Simulation summary

## GeSi2 in P-3m1, -1% (0001) biaxial strain
Tersoff (force field) results
energy relative to the unstrained cell: 2.714 meV/atom
mean in-plane stress, positive in tension: -2.112 GPa

## zinc-blende aluminum nitride, +0.8% (001) biaxial strain
PET-OMAD-S+D3(BJ) (machine-learned potential) results
energy relative to the unstrained cell: 1.125 meV/atom
mean in-plane stress, positive in tension: 2.139 GPa

## tetragonal BaTiO3 in P4mm, -0.5% uniaxial strain along [001]
DFT-PBEsol results
energy relative to the unstrained cell: 0.141 meV/atom
uniaxial stress, positive in tension: -0.515 GPa

## Al2SeS in R3m, +2.4% (0001) biaxial strain
r2SCAN+rVV10 results
energy relative to the unstrained cell: 10.67 meV/atom
mean in-plane stress, positive in tension: 2.998 GPa

## Fe2Co3Cu3 in P4mm, +3.6% (001) biaxial strain
SevenNet-0 (machine-learned potential) results
energy relative to the unstrained cell: 9.335 meV/atom
mean in-plane stress, positive in tension: 3.268 GPa

## zinc-blende cadmium(II) oxide, -1.5% (001) biaxial strain
DFT-PBEsol results
energy relative to the unstrained cell: 0.884 meV/atom
mean in-plane stress, positive in tension: -0.596 GPa

## Ta4NbWCN5 in Pm, uniaxial strain ∥ [010]: +1.5%
SevenNet-0 (machine-learned potential) results
energy relative to the unstrained cell: 2.626 meV/atom
uniaxial stress, positive in tension: 4.830 GPa

## SnGeO2 in P4/nmm, +0.8% biaxial strain in the (001) plane
r2SCAN+rVV10 results
energy relative to the unstrained cell: 1.097 meV/atom
mean in-plane stress, positive in tension: 1.794 GPa

## VMnFe4 in P-6m2, (0001) in-plane biaxial strain of +3%, no out-of-plane cell relaxation
MACE-MPA-0 (machine-learned potential) results
energy relative to the unstrained cell: 20.28 meV/atom
mean in-plane stress, positive in tension: 8.616 GPa

## Sr2HfSnO6 in I4/m, uniaxial strain ∥ [110]: +2%
WC results
energy relative to the unstrained cell: 3.896 meV/atom
uniaxial stress, positive in tension: 4.571 GPa

## CaPd2As2 in I4/mmm, -4.5% (001) biaxial strain
DFT-PBEsol results
remark: doubtful
energy relative to the unstrained cell: 28.53 meV/atom

## Ta5P6 in P63/mcm, uniaxial strain ∥ [11-20]: +3%
PET-OMat-S (machine-learned potential) results
energy relative to the unstrained cell: 5.812 meV/atom
uniaxial stress, positive in tension: 3.704 GPa